First-principles data

compound, space group, functional, volume [Å³/atom]
InPu2Cl6, #162, r2SCAN+U, 34.3
MgSc2S3, #164, r2SCAN, 17.7
U2PuO6, Immm, r2SCAN+U, 13.5
LiInSn2Cl6, #146, r2SCAN+rVV10, 28.3